DFT results

Compound	System	Method	Remark	EA (positive polar face) [eV]
a free-standing (011) film of 8 cation layers cut from polar orthorhombic (Pca21) ZrO2	polar axis c, with 1 × (3 O replaced by 2 N) on each face per 38 Å² cell	one-shot HSE06 on r2SCAN+rVV10 orbitals and geometries	not checked against measurements; the k-mesh can miss a band edge	2.06